{"compound": "rock-salt LuS(110) surface", "space_group": "Fm-3m", "system": "5.6 Å film", "method": "PBEsol", "E_vac − EF [eV]": 3.1}
{"compound": "LaB6", "space_group": "Pm-3m", "system": "Zr(La) defect, 1 in 8", "method": "PBEsol", "substitutional energy [eV]": 3.4}